Calculated properties

| crystal | symmetry | functional | atomic volume [A^3/atom] |
|---|---|---|---|
| NbIr2Cu3Al2 | P3m1 | SevenNet-0 (machine-learned potential) | 14.9 |